DFT results

bare Pt(111), Mo atom (in Cl3MoO; bonded to O and 3 Cl, and to Pt of the surface) of the adsorbed product of the step MoOCl4 → MoOCl3* + Cl*, coverage 0.94 per nm²
functional: r2SCAN ΔSCF on r2SCAN+rVV10 geometries
remark: its lab check passed, but had no case like this; the program warned about the relaxation's electronic state; its calibration, in a metal, may not carry over; the product may have lower forms; about the mean of a spin-split line; less sure for a transition metal in a compound
E$_{B}$(Mo 3d5/2) (E$_{F}$ = 0, calibrated to one experimental line): 229.37 eV

θ-TaN(0001), with a full layer of NH in the places of the next N, Mo atom (in ClMoO2; bonded to 2 O and Cl, and to N of the surface) of the adsorbed product of the step N-H* + MoO2Cl2 → N-MoO2Cl* + HCl, adsorbate coverage of 1.12 per nm²
functional: r2SCAN ΔSCF on r2SCAN+rVV10 geometries
remark: its lab check passed, but had no case like this; an idealized termination; the program warned about the relaxation's electronic state; the slab is probably too thin, so it may be 0.4 eV off; its calibration, in a metal, may not carry over; the product may have lower forms; less sure for a transition metal in a compound
E$_{B}$(Mo 3d5/2) (E$_{F}$ = 0, calibrated to one experimental line): 230.32 eV